Simulation summary

Within HSE06, HfSnO4 [Cmmm] is found to have a computed smallest valence-to-conduction band gap at the same k-point of 4.171 eV. Within r2SCAN+rVV10, CaCu3B [P4mm] is found to have a heat of formation of -0.05 eV per atom. Sc3Pt2Zn [P4/mmm] was studied in MACE-MPA-0 (machine-learned potential), where its heat of formation equals -0.97 eV per atom. SrPo [Fm-3m] was studied in B3PW91, where its computed band gap Eg equals 2.69 eV. Ta2MnVPt4 [Cmmm] was studied in r²SCAN, where its crystal density equals 17.06 g/cm^3, its average distance from each atom to its closest neighbor equals 2.754 Å, its a equals 5.525 Å, its cell length b equals 7.968 Å, its unit cell dimension c equals 5.521 Å and its average bond length from Mn to its 12 closest atoms equals 2.782 Å. AgAlSiTe4 [I-4] was studied in r²SCAN, where its a equals 6.165 Å, its unit cell dimension c equals 11.47 Å, its crystal density equals 5.129 g/cm^3 and its average distance from each atom to its closest neighbor equals 2.591 Å. Within r²SCAN, ordered Hg0.4Zn0.6S0.4Se0.6 [R3m] (at the lattice parameters of Cd2Zn3S2Se3) (remark: without LO-TO splitting) is found to have a highest optical phonon frequency at Γ of 324 cm⁻¹. MgNi2Al [Fm-3m] was studied in LDA, where its incompressibility equals 146 GPa.